Computed values

formula, space group, theory, result, experiment
P2Sc6Zn, #189, r²SCAN, μ_0M_s 0.41 T; Fermi-level spin polarization 54 %, -
Ni3O24P6Sn2V, #146, r²SCAN+U, μ_0M_s 0.081 T, -
Eu2I3SbSr, #123, r²SCAN+rVV10, μ_0M_s 0.58 T, -
Br6Cs2Pa, #225, r²SCAN+rVV10, μ_0M_s 0.035 T, -
Co4ScSn, #216, r²SCAN, μ_0M_s 0.98 T; Fermi-level spin polarization -93 %, -
F7Mn6O5, #1, r²SCAN+U, μ_0M_s 1.43 T, -
CrMgO3, #62, r²SCAN+U, μ_0M_s 0.50 T, -
GdNi3, #166, r²SCAN, μ_0M_s 1.34 T; Fermi-level spin polarization 37 %, saturation moment per atom 1.64 μB (probably not fully saturated)
ZrCoBC, P4/nmm, r²SCAN, μ_0M_s 0.027 T; Fermi-level spin polarization -28 %, -
EuNaO8Se2, #2, r²SCAN, μ_0M_s 0.42 T, -
Am2MnO7Sb, #74, r²SCAN+U, μ_0M_s 1.32 T; Fermi-level spin polarization 100 %, -
Cr2Co3Ir3, Pm, r²SCAN, μ_0M_s 0.16 T; Fermi-level spin polarization -40 %, -